Computed values

hexagonal Rh₆YSi₄ (P-6m2, No. 187), Pt on the Rh site (Pt_Rh) (4-fold site), 1 out of 18; optB88-vdW; density of states within about 0.4 eV of the Fermi level 0.370 states/eV per atom
Ba2SrAu6 (P-31m), neutral O interstitial, 27-atom cell, from the pure elements; DFT-LDA (remark: doubtful: it includes the strain energy of another functional's geometry); formation energy -2.71 eV
orthorhombic RuLiO₃ (Pnma, No. 62); HSEsol; calculated band gap 0.00 eV
hexagonal NiIr₂Ti₃Si₃ (P-62m, No. 189); r2SCAN meta-GGA; elastic constant C33 274.2 GPa; elastic constant C44 92.46 GPa; Poisson's ratio (Hill average) 0.343; longitudinal speed of sound in a polycrystal 5.855 km/s; transverse speed of sound in a polycrystal 2.862 km/s; elastic Debye temperature 398.7 K